crystal & space group & system & method & remark & result \\
\hline
InGaZnO4 in the amorphous phase & - & O atom (bonded to 1 In, 1 Ga and 1 Zn; 2.73 Å from the defect) at an O vacancy (charge +2; the missing O was bonded to 2 In and 1 Zn; nearest metals In at 2.0 Å, In at 2.1 Å, Zn at 2.8 Å, Zn at 3.5 Å and Ga at 3.6 Å) & DFT (r2SCAN) & such values missed their lab check; a learned potential made the glass; includes a lasting rearrangement of the glass; the sign means little, as η is near 1 & ¹⁷O quadrupole coupling constant (C_Q) -3.34 MHz; EFG tensor asymmetry 0.99 \\
dissociation of adsorbed NHNH into adsorbed NHN and H on Mo(321) & - & - & non-spin-polarized r²SCAN+rVV10//rev-vdW-DF2 & the same calculation in rev-vdW-DF2 missed its lab check; these minima needn't be the lowest & forward reaction barrier relative to the local minimum directly before the TS 0.390 eV; reverse activation energy relative to the adjacent product-side local minimum 1.479 eV \\
Os & P63/mmc & unsupported (0001) film with a thickness of 1.08 nm, made, 5 monolayers & DFT (r2SCAN) & - & relaxed interlayer spacing d_1,2 (layers numbered from the top) 2.076 Å; relaxed interlayer spacing d_2,3 (layers numbered from the top) 2.178 Å; relaxed interlayer spacing d_3,4 (layers numbered from the top) 2.178 Å \\
rearranged form of bare β-Si3N4(0001), after replacing 2 N by 3 O at 4.0 places per nm² & - & reaction 2 N(surface) + 3 H2O(g) → 3 O(surface) + 2 NH3(g), 1.50 nm^2 surface supercell & r²SCAN+rVV10 & not checked against measurements; a rebuilt layer, which a real surface needn't reach; its edge-sharing tetrahedra may be unusually reactive & integral reaction energy at this coverage, averaged from zero coverage -5.64 eV; mean ΔE_rxn from 2.7 nm⁻² up to this coverage -5.61 eV \\
gas-phase reaction Si(NCO)4 + HF → SiF(NCO)3 + HNCO & - & - & transition-state theory on ωB97M-V//PBE0-D3(BJ) & not checked against measurements; the barrier from the reactants' complex may be much higher & lg(k′/s⁻¹) at 200 °C and 100 Pa coreactant partial pressure, pseudo-first-order -8.0; lg(k′/s⁻¹) at 300 °C and 100 Pa coreactant partial pressure, pseudo-first-order -6.1; lg(k′/s⁻¹) at 400 °C and 100 Pa coreactant partial pressure, pseudo-first-order -4.9 \\
amorphous In-Ga-Zn oxide (In:Ga:Zn = 5:1:6) & - & O atom (neighbours Zn at 1.90 Å (which has 4 O), Zn at 1.96 Å (4 O), Zn at 1.98 Å (5 O), Zn at 2.03 Å (4 O)), defect-free, quenched sample 2, 1 eV broadening, energy scale calibrated to ZnO's measured peak & r²SCAN with a full core hole & not checked against measurements; a learned potential made the glass & X-ray absorption cross-section σ at O K-edge peak 1 of 2 1.14 Mb; σ_abs at O K-edge peak 2 of 2 0.57 Mb \\
bare Ru(0001) & - & bis(ethylcyclopentadienyl)ruthenium adsorbed, 1.01 nm² cell & optB88-vdW//r²SCAN+rVV10 & not checked against measurements; crowded by its periodic images; the adsorbed molecule has a nearly broken bond & E_ads of the molecule (negative = bound) -2.18 eV \\
amorphous In-Ga-Zn oxide (In:Ga:Zn = 3:2:1) & - & O atom (of those within 4 Å) whose 1s level changes most at interstitial H (charge -1) & HSE06 ΔSCF on r²SCAN geometries & not checked against measurements; a learned potential made the glass; some sites aren't minima in HSE06; some sites include a lasting rearrangement of the glass; most sites probably have a lower form & site-to-site variation (1σ) in the O 1s core-level shift across 7 sites 0.53 eV \\
O atom adsorbed on Ir(111) at a CH2CHCH2 precoverage of 1.9 nm⁻² & - & cell cross-section 1.03 nm^2 & RPBE//rev-vdW-DF2 & the same calculation in rev-vdW-DF2 missed its lab check on clean surfaces & formation energy with H2O(g) and H2(g) as reference states 0.90 eV; ΔE_ads relative to the clean surface (positive = weaker adsorption) 0.05 eV \\
GeO2/Ge(111) heterojunction & - & interface ID: 1 & hybrid DFT (HSE06) & one small model of the interface; this method missed its lab check & VBO, Ge relative to a-GeO2, E_v(Ge) − E_v(a-GeO2) 3.30 eV; conduction band step going from Ge up to amorphous GeO2 1.22 eV \\
gaseous Ru(acac)(cod) & - & name: (acetylacetonato)(1,5-cyclooctadiene)ruthenium & ωB97M-V without VV10//ωB97X-D3(BJ) & - & dipole moment 1.29 D \\
gaseous NbCl4(SMe) & - & - & PBE0-D3(BJ) & - & dipole moment 2.23 D; HOMO eigenvalue -7.94 eV; calculated HOMO–LUMO gap 3.93 eV; zero-point energy (ZPE) 117.8 kJ mol⁻¹; standard-state entropy at 298 K 447 J/(mol K); strongest IR band position (harmonic) 401 cm^-1 \\